Task: estimate the ωB97X-D3(BJ) result for gaseous BBr3(py)⁺ (doublet, cation of: tribromo(pyridine)boron).
Answer: minimum B–Br distance between central atom and ligand 1.920 Å, longest centre–ligand distance r<sub>max</sub>(B–Br) 2.044 Å, boron–nitrogen distance 1.559 Å, smallest angle between two B–Br bonds at the same B atom 85 °, largest Br–B–Br bond angle 114 ° and minimum Br-B-N angle 111 °

Q: What does LDA give for the polar Pca2₁ phase of ZrO<sub>2</sub> with 6.25 cat.% Pr and compensating vacancies on 1.56% of O sites (stress-free, one quasi-random Zr30Pr2O63 cell, single domain, axis 1 the long one and 3 along the polarization as counted from fluorite) (remark: not checked against measurements)?
A: The d33 is -4.3 pm/V, the d31 is 0.1 pm/V, the d32 is -3.3 pm/V, the d15 is -1.9 pm/V, the d24 is 9.4 pm/V and the film piezoelectric modulus d33,f under substrate clamping, along c is -5.42 pm/V.

Q: What does r²SCAN-D4//ωB97X-D3(BJ) give for the gas-phase dissociative ionization e⁻ + SnCl(NMe2)2 → Sn(NMe2)2 + Cl⁺ + 2 e⁻ (remark: not checked against measurements)?
A: The thermodynamic threshold energy at 0 K is 15.57 eV.

Task: estimate the binary-encounter-Bethe (BEB) theory on Hartree-Fock orbitals with an ωB97M-V threshold result for gaseous PbF3 (name: lead trifluoride) (remark: not checked against measurements; too low, as an outer core shell is left out).
Answer: total ionization cross section at an incident electron energy of 12 eV 0.00529 Å², total ionization cross section at an incident electron energy of 15 eV 0.117 Å², total ionization cross section at an incident electron energy of 20 eV 0.823 Å², total ionization cross section at an incident electron energy of 30 eV 2.70 Å², total ionization cross section at an incident electron energy of 50 eV 4.66 Å² and total ionization cross section at an incident electron energy of 70 eV 5.47 Å²

Q: What does r²SCAN+rVV10 give for zinc-blende-type Al<sub>0.67</sub>Sc<sub>0.33</sub>N alloyed with Y at a cation fraction of 2.08% (stress-free, one quasi-random Al31Sc16YN48 cell)?
A: The ECN(N) is 3.8 and the mean bond length at N sites is 1.956 Å.

Q: What does r²SCAN+rVV10//rev-vdW-DF2 give for H loss from H<sub>2</sub>O* to give OH* and H* on the Si-terminated (112) facet of tetragonal-phase MoSi<sub>2</sub> already carrying 12.1 O adatoms per nm² (1.24 nm² cell) (remark: the same calculation in rev-vdW-DF2 missed its lab check on clean surfaces' barriers; the surface itself rearranges; the layer rearranges into a higher form than its reference, and a lower one may exist; the layer has a lower arrangement that the search missed; may include a further rebuilding of the surface)?
A: The reverse activation energy relative to the separately adsorbed products is 1.83 eV.

Q: What does PBE0-D3(BJ)/SMD//B3LYP-D4 give for aqueous-phase Si–O bond scission by HF + H<sub>3</sub>O⁺ in the SiO<sub>2</sub> model cluster Si(OSiH<sub>3</sub>)(OH)F-OSiH<sub>3</sub> (3 further explicit waters, etchant at 1 mol/L, its parts already together, associative path) (remark: this method missed its lab check)?
A: The maximum Gibbs energy rise from the reactants or any minimum to a later transition state at 25 °C is 59.9 kJ/mol and the base-10 logarithm of the per-bond Eyring rate in s⁻¹ at 25 °C and a pre-associated etchant concentration of 1 mol L⁻¹ is 2.3.

Q: What does RPBE give for Co in fcc Cu at the Σ = 11 symmetric tilt boundary, GB plane (332), rotation axis [1-10] (one solute atom per 1.20 nm²) (remark: only its sign in r2SCAN was checked against measurements)?
A: The ΔW<sub>sep</sub> per solute atom (Rice-Wang), solute at the most stable site of either fracture surface, negative for embrittlement is 0.02 eV.

Task: estimate the RPBE//rev-vdW-DF2 result for the reaction Ir(cod)(Cp)* + O* → Ir(Cp)* + cyclo[CH(O)CH2CH2CHCHCH2CH2CH]* on Ir(211) (cod: 1,5-cyclooctadiene) (remark: a much lower path may exist; only an estimate, as no saddle converged).
Answer: activation barrier from reactants adsorbed at infinite separation 5.09 eV

Task: estimate the PBEsol on r²SCAN+rVV10 geometries result for the 5-cation-layer free-standing (001) slab of α-PbO<sub>2</sub>-structured SnO<sub>2</sub> (Pbcn) (indexed on a 4.7 × 5.7 × 5.2 Å cell, bare) (remark: not checked against measurements).
Answer: surface energy (mean of both faces) 1.52 J/m^2, energy relative to bulk rutile (P42/mnm) 555.1 meV per cation, bulk energy of the corresponding polymorph with respect to rutile (P42/mnm) 42.4 meV per cation and vacuum-level difference ΔE<sub>vac</sub> between the two sides (absolute value) 0.00 eV

Q: What does HSE06 give for V_O near the nitrided SiO<sub>2</sub>/polar-face 4H-SiC interface (0.6 Å into the amorphous SiO2 from interface 2, the C face, (000-1), of 4H-SiC against nitrided SiO2, at a site bonded to 1 C + 1 Si) (remark: one site in one model; one charge is only metastable; this method missed its lab check; includes rebonding)?
A: The vertical -1 → 0 trap level referenced to the VBM of 4H-SiC is 1.15 eV, the structural relaxation energy after vertical charging, q = -1 to q = 0 is 4.03 eV and the mass-weighted displacement ΔQ between charge states 0 and -1 is 11.5 amu^½ Å.

Q: What does HSE06 give for Se on O's site in alpha-Al2O3 (R-3c) (remark: a charge may not be stable; an unsure finite-size correction; the carriers may be the host's own; the host's gap may be too narrow)?
A: The E(+5/+6) - E<sub>VBM</sub> is 0.19 eV and the E<sub>CBM</sub> - E(+5/+6) is 7.92 eV.

Q: What does r²SCAN+rVV10//rev-vdW-DF2 give for RuCl2(CO)2* → RuCl2(CO)* + CO* on Ru(0001) precovered with 5.9 N atoms/nm² (A = 1.02 nm²) (remark: this method puts whole depositions too far uphill; the layer rearranges into a higher form than its reference, and a lower one may exist)?
A: The reaction energy relative to isolated adsorbed species, without coadsorbate interactions is -0.25 eV.

Q: What does LDA give for perovskite BaZrO<sub>3</sub> with 2 Ba replaced by Ca in a supercell of 8 formula units (one quasi-random cell, stress-free, space group Pmm2, pseudocubic axes a ≤ b ≤ c, single domain at 0 K and fixed strain) (remark: the same calculation in r2SCAN+rVV10 missed its lab check; the perovskite cell's tilts and polarity may come from its cation order; the cell is polar, so this may be a frozen ferroelectric's response)?
A: The average static dielectric constant is 44.9, the static relative permittivity along the a axis is 50.5, the b-axis static dielectric constant is 42.9 and the total (ionic + electronic) dielectric constant in the c direction is 41.4.

Task: estimate the CCSD(T)//ωB97X-D3(BJ) result for the gas-phase ion-pair formation e⁻ + B(iPr)Cl2 → BCl2⁻ + iPr⁺ + e⁻ (remark: not checked against measurements).
Answer: thermodynamic threshold energy at 0 K 10.23 eV

Task: estimate the ωB97X-D3(BJ) result for gaseous As(SiH3) (name: (silyl)arsenic).
Answer: As partial atomic charge (Hirshfeld) 0.01 e, q<sub>Hirshfeld</sub>(SiH3) -0.01 e, net Hirshfeld spin population at the As site 1.79 and net spin on the silyl (SiH₃) ligand in the Hirshfeld scheme 0.21

Q: What does r²SCAN+rVV10 give for a CaTiO<sub>3</sub>-based perovskite alloy with 4 La on the Ca sublattice and 4 Ga on the Ti sublattice per 8 formula units (one quasi-random cell, stress-free, space group P1, pseudocubic axes a ≤ b ≤ c) (remark: not checked against measurements; the perovskite cell's tilts and polarity may come from its cation order; the cell is polar, so this may be a frozen ferroelectric's response; includes local shifts around the defects)?
A: The ionic polarization P<sub>ion</sub> (nominal charges) is 1.0 μC/cm².

Q: What does ωB97M-V//ωB97X-D3(BJ) give for the gas-phase dissociative ionization e⁻ + PtCp(OH) → Pt(OH) + Cp⁺ + 2 e⁻ (remark: not checked against measurements)?
A: The thermodynamic threshold energy at 0 K is 11.60 eV.

Task: estimate the r²SCAN result for an O atom (bonded to 2 In and 2 Zn; 2.43 Å from the defect) at interstitial H (charge +1; as a hydroxyl; nearest metals Zn at 2.4 Å, Zn at 2.5 Å, In at 2.6 Å, In at 2.7 Å and In at 2.9 Å) in amorphous In-Zn mixed oxide with a molar In-to-Zn ratio of 2:1 (remark: such values missed their lab check; a learned potential made the glass).
Answer: ¹⁷O quadrupolar coupling constant C_Q 3.80 MHz and asymmetry parameter η of the electric field gradient tensor 0.69

Q: What does scalar-relativistic LDA give for a single gas-phase pair of neutral Cl and V atoms (lowest electronic state found, relative to the separate atoms) (remark: not checked against measurements)?
A: The interatomic potential energy U(r) at r = 1.8 Å is -3.600 eV and the interatomic potential energy U(r) at r = 2 Å is -4.888 eV.

Q: What does optB88-vdW//r²SCAN+rVV10 give for bis(cyclopentadienyl)ruthenium adsorbed on a full inhibitor layer of butylphosphonic acid (bound by BuPO3H2 + OH* → PC4H10O3* + H2O; 3.4 per nm²), less one molecule per cell, on amorphous SiO<sub>2</sub> film surface with an areal OH density of 4.1/nm² (1.45 nm² cell) (remark: not checked against measurements; one patch of a glass that a learned potential made; the slab has a lower form)?
A: The molecular E<sub>ads</sub>, negative for exothermic adsorption is -1.27 eV.

Task: estimate the rev-vdW-DF2//r²SCAN+rVV10 result for the reaction SiHCl3(g) → SiCl3* + H* (dissociative adsorption; SiCl3 goes to the Ge atom and H to the Si atom) at the two atoms of one dimer (bare Si and bare Ge) on clean Si(001)-2×1 (2.36 nm² cell) (remark: not checked against measurements).
Answer: adsorption energy prior to reaction, negative for binding -0.40 eV and product energy referenced to the separated reactants -1.91 eV

Q: What does PBEsol on r²SCAN+rVV10 geometries give for a free-standing (-111) film of 6 cation layers cut from monoclinic (P21/c) Hf0.5Zr0.5O2 (Hf and Zr in alternate planes, bare, doped with 1 Sr for Hf and 1 O vacancy per 44 Å² cell, dopants in the second cation layer) (remark: the same calculation in r2SCAN+rVV10 missed its lab check; includes a move of the O vacancy to the surface)?
A: The segregation energy from the film's middle (negative if favorable) is -0.750 eV per Sr.

Q: What does r²SCAN+rVV10 give for a surface Si atom (bonded to 3 Si, and to O of the adsorbate; 0.4 Å below the adsorbate-free surface's top heavy atom) beside intact adsorbed acetylacetone (enol) on clean Si(100)-p(2×2) with buckled dimers (coverage 0.85 per nm²) (remark: at best metastable, as a reacted form is lower)?
A: The smallest bond length d(Si–Si) is 2.35 Å, the upper end of the Si–Si bond-length range is 2.37 Å and the interatomic distance of the Si-O bond (substrate to adsorbate) is 1.69 Å.